{"formula": "ordered Ga0.5Al0.5N", "sg": "Pmn21", "case": "(100) surface plane, 7.9 Å thick layer", "xc": "DFT (PBE)", "surface energy [J/m2]": 1.9}
{"formula": "B2 IrAl", "sg": "Pm-3m", "case": "(110) surface plane, 16.9 Å thick layer", "xc": "DFT (PBE)", "remark": "doubtful: it includes the strain energy of another functional's geometry", "surface energy [J/m2]": 1.7}
{"formula": "tetragonal silver(II) oxide", "case": "(001) surface plane, 9.2 Å thick layer", "xc": "DFT (PBE)", "remark": "doubtful: it includes the strain energy of another functional's geometry", "surface energy [J/m2]": 0.6}
{"formula": "Ti2CN", "sg": "P4/mmm", "case": "(110) surface plane, 12.9 Å thick layer", "xc": "MACE-MPA-0 (machine-learned potential)", "surface energy [J/m2]": 1.9}
{"formula": "ordered Ga0.5Al0.5As0.5Sb0.5", "sg": "P3m1", "case": "(11-20) surface plane, 6.3 Å thick layer", "xc": "PET-MAD-S 1.6 (machine-learned potential)", "surface energy [J/m2]": 0.6}
{"formula": "SrBr2", "sg": "Pnma", "case": "(100) surface, 5.8 Å film", "xc": "DFT (PBE)", "surface energy [J/m2]": 0.1}
{"formula": "tetragonal WO3", "sg": "P4/ncc", "case": "(100) surface, 10.7 Å film", "xc": "DFT (PBE)", "surface energy [J/m2]": 0.8}
{"formula": "In5P3Sb2", "sg": "R3m", "case": "(11-20) surface, 4.3 Å film", "xc": "r2SCAN+D4", "surface energy [J/m2]": 0.5}
{"formula": "Al2InN3", "sg": "P-3m1", "case": "(10-10) surface, 7.9 Å film", "xc": "DFT (PBE)", "surface energy [J/m2]": 2.7}
{"formula": "G-phase MnAl12", "case": "(001) surface plane, 3.7 Å thick layer", "xc": "WC", "remark": "doubtful: it includes the strain energy of another functional's geometry", "surface energy [J/m2]": 1.3}
{"formula": "delta-WN", "sg": "P-6m2", "case": "(11-20) surface, 8.6 Å film", "xc": "r2SCAN meta-GGA", "surface energy [J/m2]": 1.8}
{"formula": "SnSi2", "sg": "I4/mmm", "case": "(110) surface plane, 9.4 Å thick layer", "xc": "SCAN", "remark": "doubtful: it includes the strain energy of another functional's geometry", "surface energy [J/m2]": 0.5}
{"formula": "Fe3Co2", "sg": "R-3m", "case": "(0001) surface, 12.3 Å film", "xc": "EAM (force field)", "surface energy [J/m2]": 2.2}
{"formula": "WC-type tantalum nitride", "case": "(11-20) surface plane, 13.3 Å thick layer", "xc": "r2SCAN+SOC", "remark": "doubtful: it includes the strain energy of another functional's geometry", "surface energy [J/m2]": 3.5}
{"formula": "TiAl", "sg": "P-6m2", "case": "(11-20) surface, 7.1 Å film", "xc": "EAM (force field)", "surface energy [J/m2]": 1.3}
{"formula": "cubic SrF2", "sg": "Fm-3m", "case": "(111) surface, 6.8 Å film", "xc": "PW91", "remark": "doubtful: it includes the strain energy of another functional's geometry", "surface energy [J/m2]": 0.3, "observed": "surface energy = 0.42 J/m² (single crystal, (111) face, cleavage)"}